| crystal | space group | functional | energy of formation [eV per atom] | expt. |
|---|---|---|---|---|
| orthorhombic AlZrSi | Cmcm | DFT (r2SCAN) | -0.61 | - |
| monoclinic Zn2S2O4 | Cc | DFT (r2SCAN) | -1.37 | - |
| Sc3N2S | P-3m1 | DFT (r2SCAN) | -2.13 | - |
| tetragonal SnI2 (tin diiodide) | P42/mmc | r2SCAN+rVV10 | -0.49 | SnI2 (monoclinic, C2/m): formation enthalpy = -144 kJ/mol |
| Ba2Au2Al6Si3 | I4mm | DFT (r2SCAN) | -0.44 | - |
| wurtzite lithium fluoride | P63mc | DFT (PBEsol) | -2.94 | LiF (Fm-3m): formation enthalpy = -145.6 kcal/mol (298 K) |
| L21 AlTaNi2 | - | DFT (r2SCAN) | -0.47 | - |
| InBF4 | P-43m | r2SCAN+rVV10 | -2.68 | - |
| hexagonal GaNiZr | P-62m | r2SCAN+rVV10 | -0.70 | - |
| orthorhombic CrCsSbO6 | Pmma | DFT (r2SCAN) | -1.80 | - |
| monoclinic CoLi2F4 | C2/m | PBE+U | -2.82 | - |
| Pt2NbAl | P63/mmc | DFT (r2SCAN) | -0.86 | - |
| tetragonal AlRbH2F2 | P4/mmm | r2SCAN+rVV10 | -1.95 | - |
| tetragonal Nb2Si | I4/mcm | DFT (PBE) | -0.59 | - |
| Y3Tc2Ge3 | Cmcm | DFT (PBEsol) | -0.67 | - |
| cubic AuLi2 | Fm-3m | DFT (r2SCAN) | -0.30 | - |
| CsAg3Te2 | C2/m | DFT (r2SCAN) | -0.49 | - |
| Rb2PbO2 | P-1 | r2SCAN+rVV10 | -1.41 | - |
| tetragonal La2Ge2Br | I41/amd | DFT (r2SCAN) | -1.29 | - |
| monoclinic SbSeO3F | P21/m | r2SCAN+D4 | -1.34 | - |
| tetragonal NbTaK2N4 | I-4 | DFT (r2SCAN) | -1.05 | - |
| hexagonal TaHS2 | P63/mmc | rev-vdW-DF2 | -0.94 | - |
| α-stannous oxide | P4/nmm | HSE06+D3 | -1.29 | formation enthalpy = -280.7 kJ/mol (298 K) |
| tetragonal W2KO6 | P4/m | DFT (r2SCAN) | -2.38 | - |
| rhombohedral PtTe | R-3m | vdW-DF-cx | -0.26 | - |
| tetragonal Li2KPS4 | I-42m | DFT (r2SCAN) | -1.13 | - |
| orthorhombic Ta3Ti4Sc3O20 | Cmmm | DFT (r2SCAN) | -3.39 | - |
| cubic ZnPtMg2 | Fm-3m | r2SCAN+rVV10 | -0.52 | - |
| hexagonal Mo3CsTe3 | P63/m | r2SCAN+rVV10 | -0.61 | - |
| orthorhombic BeGeN2 | Cmmm | hybrid DFT (HSE06) | -0.64 | - |
| rhombohedral AlH6P3O6 | R-3 | DFT (r2SCAN) | -1.46 | - |
| orthorhombic Na3Sm2B3O9 | Amm2 | DFT (r2SCAN) | -2.88 | - |